DFT results

NbO$_{2}$(ClO$_{2}$) (space group C2) | r2SCAN+rVV10 | energy of formation -1.50 eV/atom
AgAuO$_{3}$ (space group Cc) | r2SCAN+rVV10 | energy of formation -0.15 eV/atom